{"compound": "tetragonal Al2In3N5", "space_group": "I-4m2", "method": "DFT-HSE06", "computed smallest valence-to-conduction band gap at the same k-point [eV]": 1.536, "measured": "Al0.40In0.60N (alloy, P63mc): optical gap 2.3 eV (film, 298 K, apparent gap, high residual carrier concentration, optical transmittance)"}
{"compound": "monoclinic Mg2SnNa2Te4", "space_group": "C2/m", "method": "PET-OMat-S (machine-learned potential)", "wavenumber of the lowest-lying optical phonon at the Brillouin zone centre (negative if imaginary) [cm^-1]": -31.40}
{"compound": "AuIn3P2Te2", "space_group": "P-4m2", "method": "DFT-r2SCAN", "wavenumber of the lowest-lying optical phonon at the Brillouin zone centre (negative if imaginary) [cm^-1]": 12.20}
{"compound": "tetragonal La4N3", "space_group": "I4/mmm", "method": "DFT-r2SCAN", "density ρ [g/cm3]": 6.719, "mean NN distance [Å]": 2.576, "lattice parameter a [Å]": 5.313, "c-axis length [Å]": 10.46, "mean first-shell distance at the La site [Å]": 2.633}